DFT results

crystal, space group, case, method, remark, D(E) averaged from about 0.4 eV below to about 0.4 eV above E_F [states/eV per atom]
tetragonal Ba2GaBi5, I4mm, "lead substituting for bismuth (12-fold site), site fraction 1/20", hybrid DFT (HSE06), doubtful, 0.411